DFT results

As2Ni3Sb2(010) surface (space group P21/c), 6.4 Å film by HSE (remark: doubtful: it includes the strain energy of another functional's geometry) → surface energy per unit area 0.96 J/m²
InGa4P3As2 (space group I-4m2), O substituting for As, 1 in 6 by HSE (remark: doubtful: it includes the strain energy of another functional's geometry) → substitution energy E_sub -0.73 eV
Mo3Se3Te5Ti (space group P1), neutral V_Te (site 1 of 5), 24-atom cell by SOGGA11 → average DOS within approximately ±0.4 eV of the Fermi level 0.542 states/eV per atom
antiperovskite La3InO (space group Pm-3m), Bi substituting for In, 1 in 8 by vdW-DF3-opt2 (remark: doubtful: it includes the strain energy of another functional's geometry) → substitution energy E_sub -0.48 eV